DFT results

| compound | system | functional | remark | quadrupole coupling C_Q of ²H [MHz] | field-gradient asymmetry η |
|---|---|---|---|---|---|
| InGaZnO₄ in a low-density amorphous state at 5.24 g/cm³ | H atom (neighbours Ga at 1.61 Å (which has 3 O), In at 2.25 Å (5 O); nearest O at 2.68 and 2.69 Å; H at 2.23 Å) at an O vacancy holding two H (charge 0; as two H on metals; the missing O was bonded to 2 In and 1 Ga; nearest metals Ga at 1.8 Å, In at 2.3 Å, In at 2.4 Å, Ga at 3.2 Å and Ga at 3.4 Å) | HSE06 on r2SCAN geometries | such values missed their lab check, which had only other elements; a learned potential made the glass | 0.072 | 0.14 |